ωB97M-V//ωB97X-D3(BJ) run on gaseous FeF(CO), name: carbonylfluoroiron (remark: spin-contaminated) finished: Fe 3d character of the added electron's orbital in the geometry-optimised anion = 49 %, Fe 4s character of the added electron's orbital in the geometry-optimised anion = 48 %, √⟨r²⟩ of the excess-electron orbital at the anion's equilibrium structure = 1.6 angstrom